Computed values

Q: What does DFT (r2SCAN) give for Bi1 La1 O2 S1 [I4mm, no. 107]?
A: The electron band mass is 0.36 m_0.

Q: What does DFT (r2SCAN) give for Cl1 H1 Na2 O1 [P21/m, no. 11]?
A: The average high-frequency dielectric constant is 2.344 and the zero-frequency electronic refractive index (directional average) is 1.531.

Task: estimate the CAM-B3LYP+SOC result for Cl5 In1 K2 [C2, no. 5].
Answer: calculated min. direct gap 8.047 eV, Hill shear modulus 3.51 GPa, modulus of elasticity (Hill average) 9.34 GPa, Poisson's ratio (Voigt–Reuss–Hill average) 0.330, isotropic aggregate V_P 2.546 km s⁻¹ and transverse sound velocity v_t of the polycrystalline aggregate 1.281 km s⁻¹

Q: What does SevenNet-0 (machine-learned potential) give for Pd3 Ru1 Si8 [Pm-3m, no. 221]?
A: The formation energy per atom is -0.34 eV per atom.

Task: estimate the PBEsol+DMFT result for Ag2 Pd1 Y3 [P4/mmm, no. 123].
Answer: largest paramagnetic-state d-shell local moment at long times 0.013 μB, largest instantaneous d-shell magnetic moment 0.745 μB and quasi-particle mass in units of the bare band mass 1.002

Task: estimate the MACE-MPA-0 (machine-learned potential) result for Au1 Cu2 Zn5 [I4/mmm, no. 139].
Answer: bulk elastic modulus 101 GPa

Q: What does hybrid DFT (HSE06) give for Mo1 Ni2 [Fd-3m, no. 227]?
A: The Poisson's ratio (Voigt–Reuss–Hill average) is 0.264, the isotropic aggregate V_P is 6.826 km s⁻¹, the transverse sound velocity v_t of the polycrystalline aggregate is 3.863 km s⁻¹ and the Debye temperature (elastic) is 561.1 K.

Q: What does TASK give for S3 Sr1 [P-421m, no. 113]?
A: The electron band mass is 0.76 m_0.

Task: estimate the MS-B86bl result for CsLiMnTe2 [I-4m2] (+1.6% biaxial strain in the (001) plane) (remark: not the ground state).
Answer: V/N 35.6 Å3/atom

Task: estimate the DFT (r2SCAN) result for ordered Al2Sb0.5P0.5Bi [I-4, no. 82].
Answer: V/N 28.1 Å3/atom

Q: What does rVV10 give for H1 O2 Rh1 [Pmn21, no. 31]?
A: The formation energy per atom is -0.90 eV per atom.

Task: estimate the DFT (r2SCAN) result for In3 Sb1 Te2 [Immm, no. 71] (remark: without LO-TO splitting).
Answer: highest-frequency Γ mode without LO–TO splitting 126 1/cm

Q: What does optB88-vdW give for Hf2 Se3 Ta1 Te3 [P3m1, no. 156]?
A: The V/N is 27.5 Å3/atom.

Task: estimate the rVV10 result for At4 Ba4 Cl3 F1 [I-42m, no. 121].
Answer: calculated min. direct gap 3.174 eV

Q: What does PET-OMat-S+D3(BJ) (machine-learned potential) give for As1 F1 O1 [P21, no. 4]?
A: The V/N is 17.0 Å3/atom.

Task: estimate the RPA@r2SCAN result for Cu2 Ta1 [I4/mmm, no. 139].
Answer: formation energy per atom 0.12 eV per atom